IO6PbSc (#149) by WC → formation energy -1.37 eV per atom
Mg2La3Sn (Cmmm), -1.2% uniaxial strain along [010] by DFT (r2SCAN) → electronic density of states near the Fermi level (within about 0.2 eV) 0.908 states/eV per atom, E(ε) − E(0) 0.658 meV atom⁻¹, uniaxial stress (tension positive) -0.505 GPa
InNi5 (#189) by DFT (PBEsol) → magnetic moment per atom 0.22 μ_B/atom
AgCu5Ru2 (#156) by PET-OMat-S (machine-learned potential) → B0 164 GPa
Al3Hf3Pd2 (#189), -3% uniaxial strain along [1-100] by LDA+SOC → theoretical bandgap 0.00 eV
CoIr3Mn4Rh4Si4 (#215) by DFT (r2SCAN) → magnetic moment per atom 1.25 μ_B/atom
Sr2CaBi2 (Cmc21), +3% biaxial strain in the (001) plane by DFT (PBEsol) → longest Bi–neighbour distance in the first coordination sphere 3.641 Å, lattice strain perpendicular to the (001) planes -4.883 %
BaCLa (#129) by DFT (PBEsol) → theoretical bandgap 0.00 eV
CoFe4Ni15 (#123), -3% uniaxial strain along [110] by SevenNet-l3i5 (machine-learned potential) → V/N 10.9 A^3/atom
C8H26Al2N4 (#2), at 1.5 GPa by SevenNet-0+D3(BJ) (machine-learned potential) → V/N 7.6 A^3/atom
Cl3Rb (#166) by PET-OMAD-S (machine-learned potential) → lowest zone-center optical phonon frequency (negative if imaginary) 52.27 cm^-1
MnP-type palladium monosilicide by optPBE-vdW → electronic density of states near the Fermi level (within about 0.2 eV) 0.258 states/eV per atom
AlBi2In (#31) by RPA@r2SCAN (remark: doubtful: it includes the strain energy of another functional's geometry) → ΔE relative to the I-42d configuration -2.259 meV atom⁻¹
Ba2CoO2S2Zn (#156), +3.6% biaxial strain in the (0001) plane, other dimensions held by DFT (PBEsol) → direction-averaged hole mass mh (harmonic mean) 1.694 m0, max. atomic spin moment ms 2.342 μ_B, E(ε) − E(0) 22.40 meV atom⁻¹, average of the two in-plane principal stresses (tension taken as positive) 4.686 GPa
manganese disulphide (#186), spins up-down-up-down by rev-vdW-DF2 → max. atomic spin moment ms 2.704 μ_B, ΔE vs. the calculation with initially parallel spins -3.157 meV per Mn atom, electronic density of states near the Fermi level (within about 0.4 eV) 0.460 states/eV per atom; vs experiment: MnS2 (Pa-3): ordered moment 5 μB (for Mn, 4.2 K)
AgCuF8Ti (#156) by DFT (LDA) → electronic density of states near the Fermi level (within about 0.4 eV) 0.679 states/eV per atom, max. atomic spin moment ms 0.062 μ_B
C8H6BrN3O2 (P-1), +2.4% biaxial strain in the (001) plane by DFT (LDA) → theoretical minimum direct energy gap 2.925 eV
In3Ti5 (#65) by PET-MAD-S 1.6 (machine-learned potential) → V/N 18.6 A^3/atom
Cu8GeSn (#89), +0.5% uniaxial strain along [110] by PBEsol+SOC → theoretical bandgap 0.00 eV
mitrofanovite Pt3Te4 by hybrid DFT (HSE06) → electronic density of states near the Fermi level (within about 0.2 eV) 0.261 states/eV per atom
HfO8Ti2V (#21), +0.8% biaxial strain in the (100) plane by DFT (PBEsol) → V/N 11.9 A^3/atom
LaAg3O4 (Pm-3n) by DFT (r2SCAN) → a 6.116 Å, density ρ 7.644 g/cm³, mean nearest-neighbor separation 2.223 Å
InGa6Sb4As3 (R3m) by DFT (r2SCAN) → theoretical bandgap 0.00 eV
Pd5Ti3 (#123), at 15 GPa by r2SCAN+SOC → V/N 14.3 A^3/atom